A neutral magnesium vacancy defect (Vac_Mg) (4-fold site) in ordered Mg₁.₅Cd₀.₅SnO₄ (C2/m) (28-atom simulation cell) was studied in TASK, where its calculated gap between the highest occupied and lowest unoccupied levels equals 0.000 eV.

Within r2SCAN+D3(BJ)-ATM, a neutral oxygen vacancy defect (Vac_O) in calcium tin oxide Ca₉Sn₃O₂ (P3̄m1) (28-atom simulation cell) is found to have a calculated gap between the highest occupied and lowest unoccupied levels of 0.173 eV.

A substitutional boron impurity at the carbon site (B_C) (site 2 of 4) in TiSi₆C₇ (Imm2) (dopant: B, 14.3%) was studied in DFT-HSE06, where its calculated gap between the highest occupied and lowest unoccupied levels equals 0.000 eV.

Within BEEF-vdW, a substitutional silver impurity at the copper site (Ag_Cu) in gold copper gallium oxide AuCuGa₂O₄ (P6̄m2) (substituted fraction x = 1/4) is found to have a calculated gap between the highest occupied and lowest unoccupied levels of 0.140 eV.

Sn₂PbSSe₂ (I4/mmm) was studied in DFT-r2SCAN, where its calculated gap between the highest occupied and lowest unoccupied levels equals 0.028 eV.

A substitutional vanadium impurity at the tin site in Ruddlesden-Popper barium orthostannate (substituted fraction x = 1/5) was studied in DFT-PBEsol, where its calculated gap between the highest occupied and lowest unoccupied levels equals 0.372 eV.

A neutral As vacancy (site 5 of 7) in In8PAs7 (Pm) (32-atom cell) was studied in DFT (LDA), where its calculated gap between the highest occupied and lowest unoccupied levels equals 0.000 eV.

Within r2SCAN0, a substitutional rhodium impurity at the cobalt site (Rh_Co) in Mn₂CoAl intermetallic (F4̄3m) (substituted fraction x = 1/8) is found to have a calculated gap between the highest occupied and lowest unoccupied levels of 0.000 eV, a total magnetization of the cell of 64 μ_B and a highest spin magnetic moment among all atomic sites of 3.833 μ_B.

Within DFT-HSE06, a neutral cadmium vacancy defect (Vac_Cd) in lead cadmium tin selenide Pb₂Cd₂SnSe₅ (C2/m) (30-atom simulation cell) is found to have a calculated gap between the highest occupied and lowest unoccupied levels of 0.323 eV.

A neutral gold vacancy defect (Vac_Au) (10-fold site) in rubidium gold oxide Rb₇Au₅O₂ (Immm) (28-atom simulation cell) was studied in DFT-HSE06 (remark: doubtful: a label or description may not fit the structure that was computed), where its calculated gap between the highest occupied and lowest unoccupied levels equals 0.000 eV.

Within DFT-HSE06, Hf substituting for Ta (next to 4 As and 2 P) in Ta3Nb3AsP5 (P1) (1 in 12) is found to have a calculated gap between the highest occupied and lowest unoccupied levels of 0.000 eV.

Neutral antimony on the cadmium site (Sb_Cd) in cadmium antimonide CdSb₂ (I4₁22) (24-atom simulation cell) was studied in DFT-r2SCAN, where its calculated gap between the highest occupied and lowest unoccupied levels equals 0.000 eV.

A neutral lead vacancy defect (Vac_Pb) in lead gold iodide Pb₂AuI₇ (P1̄) (30-atom simulation cell) was studied in PBE0, where its calculated gap between the highest occupied and lowest unoccupied levels equals 2.154 eV.

Within DFT-HSE06, a substitutional gallium impurity at the chromium site (Ga_Cr) in CrBaP₂O₇ (P1̄) (substituted fraction x = 1/4) (remark: doubtful: two programs disagree under PBEsol) is found to have a calculated gap between the highest occupied and lowest unoccupied levels of 1.856 eV and a total magnetization of the cell of 13 μ_B.

Within DFT (LDA), AgInTe₂ (silver indium telluride) (I4̄2d) is found to have a calculated gap between the highest occupied and lowest unoccupied levels of 0.042 eV.

Within DFT-r2SCAN, Te substituting for As in BeZnGe2As4 (I-42m) (1 in 16) is found to have a calculated gap between the highest occupied and lowest unoccupied levels of 0.000 eV.